| formula | symmetry | system | method | computed VBM–CBM gap [eV] |
|---|---|---|---|---|
| In3Al2Sb5(11-20) | R3m | film 9.0 angstroms in thickness | HSE06 | 1.33 |
| Y5Ag(110) | P4/mmm | film 7.5 angstroms in thickness | HSEsol | 0.00 |
| MgCd3HgTe5 | Cm | - | r²SCAN | 1.01 |
| Ba2SiSe4 | P21/m | - | revM11 | 7.77 |